DFT results

rhombohedral Al1 Cu4 Ni2 (R3m) ((0001) plane strained biaxially by -2.4%) was studied in PET-OMat-S (machine-learned potential), where its cell volume per atom equals 12 Å^3/atom.

Within LDA, MnNiSn (P63/mmc) is found to have a net spin moment of 1.0 Bohr magnetons per atom.

Within OFR2, AlGa3Sn4S4 (Pm) (at 4.5 GPa) (remark: doubtful: the cells may differ in a second way, such as a distortion that only some of them made, so their differences needn't come from the stated change) is found to have a D(E) averaged from about 0.4 eV below to about 0.4 eV above EF of 0.269 states/eV per atom.

hexagonal Al1 Co1 Ta1 (P-62m) was studied in rMS-RPBEl, where its D(E) averaged from about 0.2 eV below to about 0.2 eV above EF equals 0.496 states/eV per atom.